optB88-vdW predicts that the cubic GePtSn(110) surface (F4̄3m, #216) (d_slab = 4.4 Å) has a surface energy of 0.71 J/m².
DFT-r2SCAN gives a substitutional manganese impurity at the nickel site in cubic InNi₃ (Pm3̄m, #221) (with 16.7% manganese) a mean distance from the doped site to its 12 nearest neighbours of 2.658 Å and a change in volume per atom of 4.335 %.
DFT-r2SCAN gives a neutral vanadium self-interstitial in trigonal Cl₆GeTlV (P312, #149) (27-atom simulation cell) a largest shift of a host atom of 3.941 Å.
DFT-r2SCAN gives the (010) surface of CaAuZn2 (Cmcm) (9.9 Å film) a mean distance to the nearest neighbour of 2.673 Å, a distance between the film's outermost nuclei of 8.277 Å and a shortest distance between two atoms of 2.526 Å.
TM gives monoclinic Au₂O₃Si (Cc, #9) (remark: doubtful: it includes the strain energy of another functional's geometry) a formation energy of -1.14 eV per atom.
HSE12 gives the orthorhombic AsCu₂SSe₂(010) surface (Cmc2₁, #36) (d_slab = 11.0 Å) a density of states within about 0.2 eV of the Fermi level of 0.399 states/eV per atom.
MS1 predicts that a substitutional bismuth impurity at the selenium site (site 6 of 7) in monoclinic MoSSe₇W₃ (Pm, #6) (sublattice concentration 1/14) has a net spin moment of the cell of 0.925 μB and a largest spin moment on one atom of 0.136 μB.
DFT (LDA) predicts that the (110) surface of Au8Ag (I4/mmm) (6.1 Å film) (remark: doubtful) has a density of states within about 0.2 eV of the Fermi level of 0.296 states/eV per atom.
DFT-r2SCAN gives neutral antisite arsenic on the selenium sublattice in monoclinic AsS₂SeSn₄ (P2/m, #10) (32-atom simulation cell) a mean outward shift of the defect site's first shell of neighbours of -0.086 Å and a largest shift of a host atom of 0.216 Å.
DFT-HSE06 predicts that the (10-10) surface of Sc3ZnAl3Si2 (P-62m) (5.8 Å film) has a calculated band gap of 0.00 eV.
GAM gives rhombohedral CoIrNi₂Sc₄ (R3̄m, #166) (remark: doubtful: it includes the strain energy of another functional's geometry) a formation energy of -0.39 eV per atom.
DFT-PBEsol predicts that 4Hb-tantalum disulphide (P6₃/mmc, #194) has a density of states within about 0.4 eV of the Fermi level of 0.523 states/eV per atom.
r2SCAN+D3(BJ) gives the tetragonal GeO₆ScTa(100) surface (P4₂nm, #102) (d_slab = 4.6 Å) an electron affinity of 3.89 eV.
DFT-HSE06 gives the neutral titanium vacancy (next to 12 Al) in monoclinic Al₈CoTi₃ (P2/m, #10) (24-atom simulation cell) a density of states within about 0.4 eV of the Fermi level of 0.390 states/eV per atom.
sX-LDA predicts that monoclinic AgAs₂ (P2₁/c, #14) has a calculated widest gap near the Fermi level of 0.733 eV and a calculated gap between filled and empty levels of 0.733 eV.
HSE12s predicts that Bi substituting for Pt (site 4 of 4) in VPt4S3Se7 (Cm) (25% Bi) has a net spin moment of the cell of 1.603 μB and a largest spin moment on one atom of 1.934 μB.
DFT-HSE06 predicts that the orthorhombic AgBiF₂S(110) surface (Cmcm, #63) (d_slab = 11.0 Å) has an electron affinity of 2.94 eV.
r2SCAN50 gives neutral interstitial argon in triclinic I₁₀RuY₆ (P1̄, #2) (34-atom simulation cell) (remark: doubtful) a calculated widest gap near the Fermi level of 2.663 eV.
optPBE-vdW predicts that the tetragonal AlAs₂In₂N(100) surface (I4̄m2, #119) (d_slab = 5.9 Å) (remark: doubtful: it includes the strain energy of another functional's geometry) has a surface energy of 0.79 J/m².
GAM predicts that the (11-20) surface of LuTlS2 (R-3m) (5.8 Å film) has an electron affinity of 3.05 eV.
PBEsol+DMFT predicts that monoclinic CrFeRu₂Ta₂ (C2/m, #12) has a largest lasting moment of a d shell in the paramagnet of 0.754 μB, a largest instantaneous moment of a d shell of 2.000 μB and a mass enhancement of the quasiparticles of 1.429.
DFT-HSE06 predicts that the (100) surface of Ga4NAs2Sb (I-42m) (8.3 Å film) (remark: doubtful: the cells may differ in a second way, such as a distortion that only some of them made, so their differences needn't come from the stated change) has a work function of 4.48 eV.
DFT-HSE06 gives Na substituting for Cd in Cu2CdSnTe4 (I-42m) (1 in 4) a calculated widest gap near the Fermi level of 0.813 eV and a calculated gap between filled and empty levels of 0.000 eV.
DFT-r2SCAN gives Ti2CrN3 (P-3m1) a density of states within about 0.4 eV of the Fermi level of 0.321 states/eV per atom, a spin polarisation near the Fermi level of -26.86 % and a largest spin moment on one atom of 2.370 μB.